compound; symmetry; case; theory; remark; defect formation energy [eV]
La6GeBi2Te3; C2/m; neutral Ge-on-Te antisite (site 2 of 2), 36-atom cell, from the pure elements; DFT-HSE06; doubtful: it includes the strain energy of another functional's geometry; 1.69
InGa₂AlS₆; C2/c, #15; neutral vacant sulfur site (VS) (next to 1 Al, 1 Ga and 1 In), 40-atom cell, from the pure elements; DFT-PBEsol; -; 2.00